Calculated properties

According to MACE-MPA-0 (machine-learned potential), VTiMgO4 (Cm, monoclinic) (remark: not the ground state) has a minimum optical phonon frequency ω_min at the Γ point (imaginary modes negative) of 51.66 cm^-1. According to PET-OMat-S (machine-learned potential), PdNaSb (P63/mmc, hexagonal) has a minimum optical phonon frequency ω_min at the Γ point (imaginary modes negative) of -38.80 cm^-1. At the SevenNet-0 (machine-learned potential) level, InIr7 (Fm-3m, cubic) shows a minimum optical phonon frequency ω_min at the Γ point (imaginary modes negative) of 61.44 cm^-1. According to EAM (force field), Pd6FeMg (P4/mmm, tetragonal) has a minimum optical phonon frequency ω_min at the Γ point (imaginary modes negative) of 92.71 cm^-1. According to DFT (PBEsol), Sn2NiCo (P21/m, monoclinic) has a minimum optical phonon frequency ω_min at the Γ point (imaginary modes negative) of 69.83 cm^-1. At the PET-OMAD-S (machine-learned potential) level, Al7PBi2Sb4 (R3m, rhombohedral) shows a minimum optical phonon frequency ω_min at the Γ point (imaginary modes negative) of 25.35 cm^-1. At the DFT (LDA) level, a sheet of Bi2O2ClBr (+2% biaxial strain in its plane) shows a minimum optical phonon frequency ω_min at the Γ point (imaginary modes negative) of 65.96 cm^-1. According to DFT (PBEsol), Rh4MnNb5 (P4/mmm, tetragonal) has a minimum optical phonon frequency ω_min at the Γ point (imaginary modes negative) of 25.73 cm^-1. At the PET-OMat-S+D3(BJ) (machine-learned potential) level, Zn4As3P5 (P1, triclinic) shows a minimum optical phonon frequency ω_min at the Γ point (imaginary modes negative) of 70.29 cm^-1. At the PET-OMat-S (machine-learned potential) level, MnTaSc2 (Imm2, orthorhombic) shows a minimum optical phonon frequency ω_min at the Γ point (imaginary modes negative) of 110.0 cm^-1. At the MACE-MPA-0 (machine-learned potential) level, In2ZnPdIr2Ti3 (Amm2, orthorhombic) shows a minimum optical phonon frequency ω_min at the Γ point (imaginary modes negative) of 51.46 cm^-1. At the DFT (PBEsol) level, Mg6Ba5 (P-6m2, hexagonal) shows a minimum optical phonon frequency ω_min at the Γ point (imaginary modes negative) of 37.13 cm^-1. According to DFT (PBEsol), Co3FeGe (Cmcm, orthorhombic) has a minimum optical phonon frequency ω_min at the Γ point (imaginary modes negative) of 100.5 cm^-1. According to DFT (PBEsol), HfCu4Cd (F-43m) has a minimum optical phonon frequency ω_min at the Γ point (imaginary modes negative) of 111.5 cm^-1. At the PET-OMat-S (machine-learned potential) level, Sn2CdPbS4 (Imma, orthorhombic) shows a minimum optical phonon frequency ω_min at the Γ point (imaginary modes negative) of -27.38 cm^-1. According to EAM (force field), Mo6Ta2Ti (P-31m, trigonal) has a minimum optical phonon frequency ω_min at the Γ point (imaginary modes negative) of 87.97 cm^-1.